First-principles data

According to PBEsol, a neutral copper interstitial in As1 In2 P1 (P-4m2, No. 115) (32-atom supercell, referenced to the pure elements) has a defect formation enthalpy ΔH_f of 1.52 eV.
According to PBE, the (001) surface of strontium chromate (P2_1/c, No. 14) (3.4-Å-thick slab) (remark: doubtful) has a valence band maximum below the vacuum level of 7.05 eV.
At the PBE level, Cd4 S3 Te1 (P-43m, No. 215) shows a highest zone-center phonon frequency of the computed cell of 248.4 cm^-1 and an E_mix (ref. CdTe and CdS, both F-43m) of 30.52 meV/atom.
At the PBEsol level, a neutral N vacancy (site 4 of 4) in Hf2Ti5N7 (P-1) (28-atom cell, from the pure elements) shows a defect formation enthalpy ΔH_f of 3.07 eV.
At the r²SCAN level, the (001) surface of scheelite SrWO4 (I41/a) (11.8 Å film) shows a valence band maximum below the vacuum level of 7.52 eV.
Measurements on SiO2 (amorphous) find an ionisation energy of 9.4 eV. According to r²SCAN, the (0001) surface of α-quartz SiO2 (P3121) (7.3 Å film) has a valence band maximum below the vacuum level of 8.86 eV.
According to r²SCAN+rVV10, the (001) surface of B20 nickel monosilicide (13.4-Å-thick slab) has a D(E) averaged from about 0.2 eV below to about 0.2 eV above E_F of 0.314 states/eV per atom.
At the HSEsol level, the (110) surface of zincblende aluminum phosphide (F-43m, No. 216) (5.8-Å-thick slab) shows a valence band maximum below the vacuum level of 6.10 eV.
According to MACE-MPA-0 (machine-learned potential), a neutral silicon-on-carbon antisite in silicon carbide (I-4m2, No. 119) ((001) biaxial strain ε = -1.2%, 32-atom cell, Si-rich limit) has a defect formation enthalpy ΔH_f of 3.89 eV.
At the PBEsol level, a neutral vacancy on the magnesium sublattice (site 6 of 6) in Ag1 Mg1 (P3m1, No. 156) (48-atom supercell) (remark: doubtful) shows a D(E) averaged from about 0.4 eV below to about 0.4 eV above E_F of 0.285 states/eV per atom.
At the PBE level, the (100) surface of WMoSi4 (C2/m) (7.8 Å film) shows a surface formation energy of 2.37 J/m^2.
According to r²SCAN, the (010) surface of Pb3 Se2 Te1 (P2_1/m, No. 11) (8.8-Å-thick slab) has a CBM depth below vacuum of 3.68 eV.
According to HSE06, a nanosheet of O1 S1 Sn2 (remark: doubtful) has a CBM depth below vacuum of 3.34 eV.
According to LDA, the (11-20) surface of GaAlN2 (P3m1) (6.2 Å film) has a CBM depth below vacuum of 3.79 eV.
According to MACE-MPA-0+D3(BJ) (machine-learned potential), Cl1 Mn1 P1 Zn1 (R3m, No. 160) (remark: not the ground state) has a bulk modulus B_0 of 31 GPa.
At the PBEsol level, a nanosheet of hafnium diselenide shows a CBM depth below vacuum of 5.02 eV.
At the r²SCAN level, the (11-20) surface of In2 P1 Sb1 (P3m1, No. 156) (4.4-Å-thick slab) shows a valence band maximum below the vacuum level of 5.45 eV.
According to r²SCAN, the (001) surface of FeB-type manganese monoboride (Pnma, No. 62) (6.2-Å-thick slab) (remark: doubtful: it includes the strain energy of another functional's geometry) has a surface formation energy of 3.34 J/m^2.
According to LDA, the neutral silver self-interstitial in Ag1 Ge1 Sc1 (P31m, No. 157) (27-atom supercell, referenced to the pure elements) (remark: doubtful: it includes the strain energy of another functional's geometry) has a defect formation enthalpy ΔH_f of 2.59 eV.
In the lab, NbN (phase not stated) shows a work function of 3.92 eV. According to TPSS, the (110) surface of NbN (I41md) (4.1 Å film) has a work function Φ of 2.70 eV.
According to r²SCAN, In3Al3Ga2As8 (Pm) has a CBM effective mass of 0.09 m₀.
At the PET-MAD-S 1.6 (machine-learned potential) level, the (001) surface of CdSb (Pbca) (12.7 Å film) shows a surface formation energy of 0.38 J/m^2.
At the PBE level, Cu2 Ga1 In1 O4 (P-3m1, No. 164) shows a bulk modulus B_0 of 130 GPa.
According to PBE0@PBE, the (110) surface of BaSrO2 (P4/mmm) (5.4 Å film) has a CBM depth below vacuum of 0.78 eV.
According to PBEsol, the (010) surface of sinoite (disilicon dinitride oxide) (11.1-Å-thick slab) has a valence band maximum below the vacuum level of 6.61 eV.
In experiments on Na3PS4 (I-43m), a = 6.997 Å (cubic) and the density is 2.2 g/cm³ (cubic, approximate value). At the PBEsol level, cubic sodium thiophosphate shows an a-axis length of 6.920 Å, a ρ of 2.287 g/cc, an average nearest-neighbour interatomic distance of 2.352 Å and a shortest interatomic distance d_min of 2.068 Å.
At the HSE06 level, Al4 As5 Ga1 (I-4, No. 82) shows a calculated smallest direct gap of 2.521 eV.
At the PBE level, the (100) surface of Fe1 Ge1 Te4 Tl2 (I-42m, No. 121) (8.2-Å-thick slab) shows a calculated electronic band gap of 0.27 eV.
According to PBE+D3(BJ), a nanosheet of Hf1 S4 Zr1 (C2/m, No. 12) (layer count 3) has a valence band maximum below the vacuum level of 6.34 eV.
At the PET-OMat-S (machine-learned potential) level, InGa5P3Sb2As (Pm) shows a bulk modulus B_0 of 57 GPa.
At the PBE level, Co1 Ge1 Ni1 Si1 (P2_1, No. 4) shows a shortest interatomic distance d_min of 2.310 Å.
In experiments on ZrO2 (tetragonal, P42/nmc), the smallest direct gap is 5.87 eV (film, nanostructure, 5 nm layers in Al2O3 nanolaminate, Al2O3 absorption subtracted, optical transmission and reflection). According to HSE06@PBE, the (100) surface of zirconia (P4_2/nmc, No. 137) (5.4-Å-thick slab) has a calculated smallest direct gap of 4.390 eV.